Computed values

amorphous HfO2 surface at a coverage of 6.7 F atoms per nm², F atom (bonded to W; one of 3 alike) of intact adsorbed WF6, surface coverage 0.84 nm⁻² by HSE06 ΔSCF on r2SCAN+rVV10 geometries (remark: not checked against measurements; one small patch, and a learned potential made the glass; the surface is metastable, as it has a lower form; a bond of the surface opens) => F 1s binding energy minus that of F bonded to W in gaseous WF6 -2.62 eV
Si(100)-(2×1), with one F on each dimer atom, etch step F2(g) → F (on a further Si) + F (on the site's neighbour Si and the site's own Si), with the surface's Si-Si (the named bond) parted (the first reaction of F2 near the Si-Si back bond of (*Si)2(*SiF)SiF; biaxially strained by -2%), 1.14 nm² cell by r2SCAN+rVV10 (remark: so low a frequency is only rough) => lower bound on the imaginary frequency of the transition state 64 cm^-1
MoH2Cp2 adsorbed on Mo(110) precovered with 11.4 O per nm², 1.75 nm² surface supercell by r2SCAN+rVV10//rev-vdW-DF2 (remark: the same calculation in rev-vdW-DF2 missed its lab check on clean surfaces; an adsorbate's ring lies on the surface, and has nearly left its metal; the layer has a lower arrangement that the search missed) => E_ads (negative if bound) -2.68 eV
reaction TiCpCl3* → TiCl3* + (Cp)* on Si-terminated C54-TiSi2(111) precovered with 17.6 Ti per nm², 1.36 nm² surface supercell by harmonic transition-state theory on RPBE//rev-vdW-DF2 (remark: DFT didn't follow the whole path; may be too fast, as any rise to the separated fragments isn't counted) => reactive sticking coefficient at 300 °C (log10) 0.0
ZrO2 + 6.25 at.% Ba (cation basis), orthorhombic Pbca, antipolar, with 3.12% of O sites empty to balance the dopant charge, epitaxial constraint: polar phase (001), biaxial strain 0%, orientation of lowest energy for this phase, 1 SQS, Zr30Ba2O62 by LDA (remark: not checked against measurements) => relative energy (polar Pca2_1 film = 0) -19.3 meV per formula unit
non-polar Pbcn phase of HfO2 with 9.38% of the cations replaced by Sc and 9.38% by P, 0 GPa, Hf26Sc3P3O64 quasirandom supercell, single configuration by r2SCAN+rVV10 => CN_eff(Sc) 5.4, average bond distance of Sc to its bonded neighbors 2.083 Å, CN_eff(Hf) 5.7, average bond distance of Hf to its bonded neighbors 2.073 Å, CN_eff(P) 5.8, average bond distance of P to its bonded neighbors 1.741 Å
(01-12) surface of α-AlF3 at its hexacoordinate site, reaction Al* + 3 F* + Zn(C2H5)2(g) → Al vacancy + AlF2(C2H5)(g) + ZnF(C2H5)(g) at a top Al atom (originally bonded to 6 F), surface unit cell of 1.92 nm² by r2SCAN+rVV10 (remark: this method missed its lab check on which materials etch) => overall reaction energy per removed atom 6.31 eV
amorphous SiO2 (OH/Si = 1/6, modeled as Si36O75H6), reaction Si-O + CH3OH → Si-OCH3 + H-O of one molecule with one Si-O bond, one bond selected for low E_TS, r = 1.63 Å, CN(attacked Si) = 4 O, CN(leaving O) = 2 Si, θ(Si–O–Si) = 138° by transition-state theory on r2SCAN+rVV10 (remark: not checked against measurements; the glass is a bond-switching model; may be several orders of magnitude too high; no tunnelling or back reaction) => base-10 logarithm of the unimolecular rate constant in s⁻¹ for reaction of the pre-reactive complex at 25 °C 2.0, common logarithm of the rate per bond in s⁻¹ at sorption equilibrium with 1 bar of gas at 25 °C 2.0
α-quartz SiO2, S dopant on an O site next to a F dopant on an O site, charge 0, spin 1/2, about C1 symmetry, nucleus: O with 2 Si at 1.61 Å, 5.04 Å from the atom with the most spin by HSE06 (remark: this charge is never the stable one) => Fermi contact hyperfine coupling a_iso of ¹⁷O -3.48 MHz, anisotropic ¹⁷O hyperfine coupling constant b (A∥ = a + 2b) -0.50 MHz, eQV_zz/h at the ¹⁷O nucleus -5.59 MHz, η 0.14, net unpaired spin inside the atomic Voronoi polyhedron 0.006 electrons, integrated p spin density inside the atomic PAW sphere 0.002 electrons
C on Si's site with added F near the interface of nitrided SiO2 on the polar faces of 4H-SiC, 0.7 Å from interface 1 into the 4H-SiC, Si-face (0001) 4H-SiC in contact with nitrided SiO2 by HSE06 (remark: one site in one model; shallow levels aren't counted) => most stable defect charge state at the valence-band edge of 4H-SiC 1 e, lowest-formation-energy charge state at the 4H-SiC conduction band minimum -1 e
wurtzite GaN (P63mc), B on Ga's site next to Li on Ga's site, charge -2, atom: N with 1 B at 1.55 Å, 2 Ga at 1.93 Å and 1 Li at 2.14 Å, 1.5 Å from the defect by HSE06 ΔSCF on r2SCAN geometries (remark: such values missed their lab check) => N 1s core-level binding energy shift from the defect-free crystal -1.54 eV
reaction Ru(cymene)(tmm)* → Ru(tmm)* + cymene* on Ru(0001) precovered with 5.0 H per nm², 1.59 nm² cell, cymene: p-cymene, tmm: trimethylenemethane by rev-vdW-DF2 (remark: the search may have missed a lower arrangement of the layer; the saddle is mainly another motion than the bond's breaking) => length of the breaking Ru-C bond in the transition state 2.23 Å, ν‡ (magnitude of the imaginary frequency, fixed slab) 36 cm^-1, q_Bader(ads) at the TS -0.16 e, ΔZPE‡ (forward) -0.06 eV
a-InGaZnO (In:Ga:Zn = 1:3:6), In atom (bonded to 5 O; to 6 O without the defect; 2.62 Å from the defect) at an O vacancy with one H 2.4 Å away (charge -1; as H on metal; the missing O was bonded to 2 In, 1 Ga and 1 Zn; the metals nearest to the vacant site are In at 1.7 Å, Ga at 1.9 Å, Zn at 2.3 Å, In at 2.6 Å and Zn at 3.4 Å) by LAK on r2SCAN geometries (remark: such values missed their lab check, which had only other elements; a learned potential made the glass; it may ionize in a larger cell; metals trap two of the electrons, and in HSE06 such forms are almost never as stable as charge +1) => QCC C_Q for In-115 -277 MHz
amorphous InGaZnO4 with 6.9 OH per nm², band of the bend of OH bonded to Ga (the higher in wavenumber of 2 such; one mode per cell) at the reacting site after the step O-GaMe2* + H2O → O-GaMe(OH)* + CH4 (earlier: GaMe3 binds at O-H and loses Me as CH4), 1.2 nm² cell by r2SCAN+rVV10 (remark: such values missed their lab check in r2SCAN+rVV10; one small patch, and a learned potential made the glass; the product may have lower forms) => harmonic vibrational frequency 934 cm^-1
O_i near the interfaces of Hf0.5Zr0.5O2 with a SiO2 interlayer on Si(001), 1.5 Å into the amorphous SiO2 from interface 3, the second interface of SiO2 with Hf0.5Zr0.5O2, bonded to 1 O + 1 Si at charge 0, bonded to 2 Si at charge -2 by HSE06 (remark: one site in one model; one charge is only metastable; not converged with the cell's size; this method missed its lab check; includes rebonding) => ΔQ between the relaxed geometries of charge states 0 and -2 14.2 amu^½ Å
Ta replacing Hf near the interface of an amorphous HfO2 layer on amorphous SiO2, 0.1 Å into the amorphous HfO2 from interface 2, at a site bonded to 7 O, Fermi level at the VBM of amorphous HfO2, against bcc Ta and hcp Hf by HSE06 (remark: one site in one model; includes a wider rearrangement of the stack; a hybrid's energy for a metal is a doubtful reference; not checked against measurements) => formation energy of the defect with charge q = +1 -1.13 eV, formation energy of the defect with charge q = 0 3.23 eV, formation energy of the defect with charge q = -1 7.19 eV
a-In-Zn-O (cation ratio In:Zn = 1:2), O atom (of a hydroxyl; neighbours In at 2.12 Å (which has 6 O), In at 2.14 Å (6 O); H at 0.978 Å; 0.98 Å from the defect) at interstitial H (charge +1; as a hydroxyl; nearest metals Zn at 2.3 Å, In at 2.5 Å, In at 2.6 Å, In at 2.8 Å and In at 2.9 Å) by HSE06 on r2SCAN geometries (remark: such values missed their lab check; a learned potential made the glass; the sign means little, as η is near 1) => ¹⁷O NMR quadrupolar coupling parameter C_Q 5.38 MHz, quadrupole asymmetry parameter η 0.84
hydroxylated w-ZnO(10-10), 3.0 OH_t + 3.0 OH_b + 3.0 H2O per nm², N atom (in C4H13N2Si; bonded to 2 C and Si; accepting an H bond from O) of the adsorbed product of the step O-H* + SiH(NMe2)3 → O-SiH(NMe2)2* + HNMe2, surface coverage 0.75 nm⁻² by r2SCAN ΔSCF on r2SCAN+rVV10 geometries (remark: not checked against measurements; the product may have lower forms) => N 1s core-level shift relative to N bonded to 2 C and Si in gas-phase SiH(NMe2)3 -0.15 eV, initial-state N 1s binding-energy shift vs. N bound to 2 C and Si in gas-phase tris(dimethylamino)silane (TDMAS) 0.81 eV, final-state (screening) part of the N 1s shift relative to N bonded to 2 C and Si in gaseous SiH(NMe2)3 -0.96 eV
a-InGaZnO (In:Ga:Zn = 3:1:1), O atom (bonded to 3 In and 1 Ga; 3.73 Å from the defect) at an O vacancy (charge 0; the missing O was bonded to 2 In, 1 Ga and 1 Zn; nearest metals Ga at 1.4 Å, In at 2.0 Å, In at 2.2 Å, Zn at 2.6 Å and Ga at 3.2 Å) by r²SCAN (remark: not checked against measurements; a learned potential made the glass; it may ionize in a larger cell; with the core hole its sign may differ) => initial-state chemical shift of the O 1s binding energy from its mean in the defect-free film 0.46 eV, initial-state oxygen 1s core-electron binding energy minus that of the same atom without the defect -0.05 eV
gaseous BCl2(NC4H8), name: dichloro(pyrrolidino)borane by binary-encounter-Bethe (BEB) theory on G0W0 levels//ωB97X-D3(BJ) (remark: not checked against measurements) => electron impact energy at maximum σ_ion 72 eV
the product complex of the gas-phase ligand exchange Ir(acac)(cod) + BCl3 → Ir(cod)Cl + BCl2OC(CH3)(CHC(CH3)(O)), singlet; acac: acetylacetonate, cod: 1,5-cyclooctadiene by ωB97M-V//ωB97X-D3(BJ) (remark: not checked against measurements) => relative enthalpy at 298 K (vs. separated reactants) -145.1 kJ mol⁻¹
reaction in which HF2⁻, accompanied by NH4⁺, splits the Si–N bond of the silicon nitride model fragment Si(NH2)(OH)2-NHSiH3 in an aqueous medium, 3 additional explicit waters, 1 M preassociated etchant, second alternative path, associative mechanism by r2SCAN-D4/SMD//B3LYP-D4 (remark: this method missed its lab check; ωB97M-V's Si-N barriers are far below those from measured etch rates) => ΔG‡ at 25 °C (maximum rise in G from the reactants or any prior minimum) 46.3 kJ mol⁻¹
ordered Hf0.5Zr0.5O2 (Pc, monoclinic), Y dopant on a Zr site next to a W dopant on a Hf site, polar orthorhombic phase, Hf and Zr in alternate (001) planes, charge -1, spin 1, about C1 symmetry, nucleus: Y with 8 O at 2.18 to 3.06 Å, part of the defect, 3.74 Å from the atom with the most spin by HSE06 => net unpaired spin inside the atomic Voronoi polyhedron 0.004 electrons, integrated p spin density inside the atomic PAW sphere 0.001 electrons, d-projected spin magnetization within the atom's PAW sphere 0.004 electrons
Ge adsorbed on free-standing single-layer 2H-MoTe2 by r2SCAN+rVV10 (remark: such values missed their lab check) => (2+/+) charge transition level above the VBM 0.05 eV, (2+/+) charge transition level below the CBM 1.12 eV, ε(+2/+1) vs. vacuum -5.03 eV, (+/0) charge transition level above the VBM 0.42 eV, (+/0) charge transition level below the CBM 0.75 eV, ε(+1/0) vs. vacuum -4.66 eV
Co_6 on clean IrO2(110), minimum-energy configuration found, non-reacted with the surface by RPBE (remark: the same calculation in r2SCAN+rVV10 missed its lab check; may include a change of the surface itself; rests on an intact structure that is metastable against reacting with the surface; the thin slab distorts) => energy required to break up into separate 3- and 3-atom clusters on the surface 0.28 eV
bare amorphous Al2O3 substrate, surface O atom (bonded to 3 Al; 1.3 Å below the adsorbate-free surface's top heavy atom) beside intact adsorbed RuCp2, surface coverage 0.90 nm⁻² by HSE06 ΔSCF on r2SCAN+rVV10 geometries (remark: its lab check passed, but had no case like this; one small patch, and a learned potential made the glass; a bond of the surface opens) => binding energy E_b of the oxygen 1s level with respect to the vacuum level of the surface without adsorbates (calibrated to one measured line) 537.11 eV, O 1s relative binding energy (substrate line set to zero) 0.29 eV
a-InGaZnO (In:Ga:Zn = 1:4:1), H atom (neighbours Zn at 1.62 Å (which has 3 O), Ga at 1.68 Å (4 O); nearest O at 2.56 and 2.56 Å) at an O vacancy holding one H (charge +1; as H on metal; the missing O was bonded to 2 Ga and 1 Zn; nearest metals Zn at 1.6 Å, Ga at 1.7 Å, Ga at 3.1 Å, Ga at 3.1 Å and Ga at 3.3 Å) by r²SCAN (remark: such values missed their lab check, which had only other elements; a learned potential made the glass) => C_Q (e²qQ/h) of ²H 0.110 MHz, quadrupole asymmetry parameter η 0.02
a shorted capacitor of polar (Pca21) Hf0.5Zr0.5O2 (001) between Ti-ended TiN(111) electrodes, 8 cation planes thick, ordered alloy, rock-salt TiN strained to fit the film, abrupt single-domain model, polarization counted from cubic fluorite, with W in place of all the outermost cations and 1 O added for each outermost cation at its top interface, at the top electrode by PBEsol with a finer k-mesh on r2SCAN+rVV10 geometries (remark: the same calculation in r2SCAN+rVV10 missed its lab check; sensitive to spin; includes any change in the interface's bonding) => ferroelectric modulation of the electron barrier height (polarisation away from minus towards the electrode) -0.09 eV
amorphous In-Ga-Zn oxide (In:Ga:Zn = 2:1:3), In atom (bonded to 6 O; 3.65 Å from the defect) at an O vacancy (charge 0; the missing O was bonded to 2 In and 2 Zn; nearest metals Zn at 1.4 Å, In at 1.8 Å, Zn at 1.9 Å, In at 2.5 Å and In at 3.5 Å) by HSE06 on r2SCAN geometries (remark: such values missed their lab check, which had only other elements; a learned potential made the glass) => QCC C_Q for In-115 159 MHz
a-In-Zn-O (cation ratio In:Zn = 1:5), Zn atom (with a share of the trapped electrons; neighbours O at 1.96, 1.98 and 1.99 Å; nearest metal Zn at 2.34 Å; 4.86 Å from the defect) at interstitial H (charge -1; as a hydroxyl; nearest metals Zn at 2.3 Å, Zn at 2.3 Å, Zn at 2.6 Å, In at 2.6 Å and In at 2.6 Å) by r²SCAN (remark: not checked against measurements; a learned potential made the glass; metals trap two of the electrons, and in HSE06 such forms are almost never as stable as charge +1; without the cell's charged background, about 0.2 eV higher per unit of positive charge; with the core hole its sign may differ) => initial-state chemical shift of the Zn 1s binding energy from its mean in the defect-free film 0.70 eV, initial-state zinc 1s core-electron binding energy minus that of the same atom without the defect 0.64 eV
reaction AlH2(hfac)* → AlH2* + hfac* on Al/Cu-terminated θ-CuAl2(101), hfac: hexafluoroacetylacetonate by harmonic transition-state theory on rev-vdW-DF2 (remark: this method missed its lab check on barriers; the saddle has no imaginary mode on a rigid slab; the surface itself rearranges; the barrier may be too low, as DFT didn't follow the whole path; DFT didn't follow the whole path) => log10 k_fwd (s⁻¹) at 200 °C -1.2, log10 k_fwd (s⁻¹) at 300 °C 1.3, log10 k_fwd (s⁻¹) at 400 °C 3.1, reactive sticking coefficient at 300 °C (log10) -0.5
3C-SiC (F-43m), vacancy of Si next to interstitial H, 3C polytype, charge -1, C3v symmetry by r²SCAN => d(H–C) at the defect 1.096 Å, total spin magnetic moment 2 μ_B